Computed values

polar o-ZrO2 with 6.25% of the cations replaced by In and 1.56% of the O sites left vacant as compensation (zero stress, single Zr30In2O63 SQS, single domain, axis 1 ∥ long axis, axis 3 ∥ P (fluorite reference)) was studied in hybrid DFT (HSE06) (remark: not checked against measurements), where its elastic stiffness coefficient c44 (Voigt notation) equals 83 GPa, its elastic stiffness coefficient c55 (Voigt notation) equals 73 GPa and its elastic stiffness coefficient c66 (Voigt notation) equals 107 GPa.
Within scalar-relativistic PBE0, the Mo–Xe pair (neutral atoms, isolated) (lowest-energy state found, with respect to the isolated atoms) (remark: not checked against measurements) is found to have an energy relative to the separated atoms at R = 0.8 Å of 649.9 eV, an energy relative to the separated atoms at R = 0.9 Å of 417.6 eV, an energy relative to the separated atoms at R = 1 Å of 277.1 eV, an energy relative to the separated atoms at R = 1.1 Å of 186.8 eV, an energy relative to the separated atoms at R = 1.2 Å of 126.7 eV and an energy relative to the separated atoms at R = 1.3 Å of 87.44 eV.
the aqueous conversion of [Al(C6H4O2)2(H2O)2]⁻ (octahedral, singlet, ligand bound by 4 phenolic O) to [Al(C6H4O2)2(H2O)]⁻ (trigonal bipyramidal, singlet, ligand bound by 4 phenolic O) (balanced by liquid water; ligand, in any protonation state: catecholate) was studied in LC-ωPBE-D3(BJ)/SMD//B3LYP-D4 with no outer waters (remark: not checked against measurements), where its ΔG°(25 °C) equals -4.5 kJ mol⁻¹.
The etch step (*Si)SiF3 + *Ge-F → *Si + *Ge + SiF4(g) (SiF4 leaving, with a neighbour's F; once the site has reacted with 2 F2) on F-terminated Si0.5Ge0.5(100)-(2×1) surface with one F per dimer atom (Si site with initial bonds d(Si–F) = 1.56, 1.59 and 1.60 Å, d(Si–Si) = 2.34 Å, A_cell = 1.22 nm²) was studied in r2SCAN+rVV10 (remark: not checked against measurements; one random arrangement of the alloy), where its ΔE_rxn (separated products, best site found) equals 0.12 eV and its reaction energy to the adsorbed products, before desorption equals -0.22 eV.